DFT results

formula & case & theory & remark & Fermi-referenced Ta 4f7/2 XPS binding energy calibrated to a single measured peak [eV] \\
\hline
clean cubic TaN(100) in a distorted geometry & surface Ta atom (bonded to 5 N, and to C of the adsorbate; 0.5 Å below the adsorbate-free surface's top heavy atom; one of 2 alike) beside reacted InMe3 (split into CH3In (on Ta) and 2 × CH3 (on Ta)), coverage 0.65 per nm² & r2SCAN ΔSCF on r2SCAN+rVV10 geometries & its lab check passed, but had no case like this; the thin slab distorts; the surface is metastable, as it has a lower form; the slab is probably too thin, so it may be 0.4 eV off; its calibration, in a metal, may not carry over; other products may be lower & 23.85 \\